Computed values

Formula, Symmetry, Case, lab value, Functional, Result
boron trioxide, "Cmcm, orthorhombic", spin-paired calculation, "B2O3 (amorphous, vitreous): density = 1.8766 g/cm³ (273 K); B2O3 (hexagonal, P3121): cohesive energy = 6.4718 eV per atom (0 K)", r2SCAN+rVV10, density 2.44 g/cm³; cohesive energy 6.77 eV/atom
Ta3PdSe, P4/nmm, -, -, DFT-PBE, density 12.66 g/cm³; energy above competing phases 4 meV/atom; cohesive energy 6.56 eV/atom; states at Fermi level 0.58 per eV per atom
LaSnGe, "Cmcm, orthorhombic", -, -, DFT-r2SCAN, energy of formation -0.73 eV/atom
wurtzite MgS, P63mc, -, "MgS (cubic, Fm-3m): density = 2.68 g/cm³ (298 K)", DFT-r2SCAN, density 2.07 g/cm³; energy above competing phases 20 meV/atom
LiScTi₂O₆, "Pmc2₁, orthorhombic", -, -, DFT-HSE06, calculated band gap 4.89 eV
WSe2, P-6m2, -, "WSe2 (2H, P63/mmc): smallest direct gap = 1.73 eV", evGW0 from PBE, least direct gap by evGW0 2.08 eV
La2SeS2, P-3m1, -, -, DFT-r2SCAN, net moment 0.00 μB/atom
MgRuGe, P4/nmm, -, -, DFT-r2SCAN, energy of formation -0.37 eV/atom
LiGeN, "R-3m, rhombohedral", -, -, r2SCAN+rVV10, energy of formation -0.20 eV/atom
LiSrAs, P63/mmc, -, -, DFT-PBE, net moment 0.00 μB/atom
trirutile-type LiMgFeF₆, "P4₂nm, tetragonal", element: Li, -, r2SCAN+U, energy above rivals once emptied of Li 44 meV per atom
NaTi₂Te₂Se, "R-3m, rhombohedral", -, -, DFT-r2SCAN, volume 23.5 Å³/atom
LaCuSe₂, "P2₁/c, monoclinic", -, -, r2SCAN+D4, net moment 0.00 μB/atom
cerium oxychloride, "P4/nmm, tetragonal", -, density = 5.5 g/cm³ (tetragonal), r2SCAN+U, density 5.55 g/cm³; energy above competing phases -195 meV/atom
YAcNb₂O₈, "C2, monoclinic", -, -, DFT-HSE06, calculated band gap 5.31 eV
Mg₄Ni₂PtO₈, "C2/m, monoclinic", -, -, r2SCAN+U, largest atomic moment 1.65 μB; magnetisation 0.00 T; lead of parallel spins over the best other order -122 meV per magnetic atom